At the Boltzmann equation in r2SCAN+rVV10, with Ag's mass set to 63.5 level, AgCd2GaSe2S2 (space group Cm) (temperature: 300, mass of: Ag, mass: 63.5) shows an orientation-averaged phonon thermal conductivity at 300 K from the Boltzmann transport equation using r²SCAN and a modified mass for one element of 1.14 W/(m K), a largest principal value of the r2SCAN BTE lattice thermal conductivity tensor at 300 K with the mass of one element artificially altered of 1.38 W/(m K), a minimum over directions of the lattice thermal conductivity κl at 300 K from r2SCAN Boltzmann transport with mass substitution on one element of 0.89 W/(m K), a r2SCAN-BTE phonon thermal conductivity anisotropy factor (highest/lowest direction) at 300 K after changing the atomic mass of one element of 1.54, an isotopically pure average lattice thermal conductivity at 300 K (r2SCAN, BTE, one element's mass changed) of 1.14 W/(m K) and a r²SCAN BTE mode-averaged phonon linewidth normalized by frequency at 300 K with mass substitution on one element of 4.60 %.
At the Boltzmann equation in r2SCAN, with La's mass set to 55 level, lanthanum zirconium oxide (space group Fd3̄m) (temperature: 300, mass of: La, mass: 55.0) shows an orientation-averaged phonon thermal conductivity at 300 K from the Boltzmann transport equation using r²SCAN and a modified mass for one element of 3.40 W/(m K), a largest principal value of the r2SCAN BTE lattice thermal conductivity tensor at 300 K with the mass of one element artificially altered of 3.40 W/(m K), a minimum over directions of the lattice thermal conductivity κl at 300 K from r2SCAN Boltzmann transport with mass substitution on one element of 3.40 W/(m K), a r2SCAN-BTE phonon thermal conductivity anisotropy factor (highest/lowest direction) at 300 K after changing the atomic mass of one element of 1.00, an isotopically pure average lattice thermal conductivity at 300 K (r2SCAN, BTE, one element's mass changed) of 3.41 W/(m K) and a r²SCAN BTE mode-averaged phonon linewidth normalized by frequency at 300 K with mass substitution on one element of 4.81 %.
At the Boltzmann equation in r2SCAN, with Sr's mass set to 24 level, SrAgO₂ (space group C2/m) (temperature: 300, grain: 20, mass of: Sr, mass: 24.0) shows an orientation-averaged phonon thermal conductivity at 300 K from the Boltzmann transport equation using r²SCAN and a modified mass for one element of 7.28 W/(m K), a largest principal value of the r2SCAN BTE lattice thermal conductivity tensor at 300 K with the mass of one element artificially altered of 8.49 W/(m K), a minimum over directions of the lattice thermal conductivity κl at 300 K from r2SCAN Boltzmann transport with mass substitution on one element of 6.32 W/(m K), a r2SCAN-BTE phonon thermal conductivity anisotropy factor (highest/lowest direction) at 300 K after changing the atomic mass of one element of 1.34, an isotopically pure average lattice thermal conductivity at 300 K (r2SCAN, BTE, one element's mass changed) of 7.33 W/(m K) and a r²SCAN BTE mode-averaged phonon linewidth normalized by frequency at 300 K with mass substitution on one element of 1.55 %.
According to Boltzmann equation in r2SCAN, with Sn's mass set to 91.2, Zr₃SnO₈ (space group P1) (temperature: 300, grain: 20, mass of: Sn, mass: 91.2) has an orientation-averaged phonon thermal conductivity at 300 K from the Boltzmann transport equation using r²SCAN and a modified mass for one element of 6.63 W/(m K), a largest principal value of the r2SCAN BTE lattice thermal conductivity tensor at 300 K with the mass of one element artificially altered of 7.22 W/(m K), a minimum over directions of the lattice thermal conductivity κl at 300 K from r2SCAN Boltzmann transport with mass substitution on one element of 6.07 W/(m K), a r2SCAN-BTE phonon thermal conductivity anisotropy factor (highest/lowest direction) at 300 K after changing the atomic mass of one element of 1.19, an isotopically pure average lattice thermal conductivity at 300 K (r2SCAN, BTE, one element's mass changed) of 6.68 W/(m K) and a r²SCAN BTE mode-averaged phonon linewidth normalized by frequency at 300 K with mass substitution on one element of 1.80 %.